DFT results

Within r²SCAN, a twin boundary on the (10-13) plane of WC-type MoP is found to have a shortest Mo-Mo distance of 2.61 Å, a shortest Mo-P distance of 2.36 Å and a shortest P-P distance of 2.97 Å.